First-principles data

With a dielectric-dependent hybrid + spin-orbit coupling, we obtain for the KTaO3/KNb0.25Ta0.75O3 heterojunction, coherently strained to (001)-oriented SrHfO3 a valence band offset ΔEv (positive if lower in KNb0.25Ta0.75O3) of -0.056 eV, a theoretical band gap Eg of KTaO3 of 3.568 eV and a theoretical band gap Eg of KNb0.25Ta0.75O3 of 3.248 eV.